{"formula": "TiNbCuAu", "sg": "P4mm", "xc": "r2SCAN", "Au 5d orbital occupancy per atom": 9.5, "centroid of the occupied Au 5d PDOS (E_F = 0) [eV]": -5.53}